* (V_S + H) near the interface of monolayer WS2 with an overlying amorphous HfO2 film, 1.5 Å from interface 1 in monolayer WS2: HSE06+D3(BJ) (remark: one site in one model; shallow levels aren't counted; the passivant doesn't stay bonded at the defect; its depth differs with its charge) stable charge with the Fermi level at the VBM of monolayer WS2 1 e, stable charge with the Fermi level at the CBM of monolayer WS2 -1 e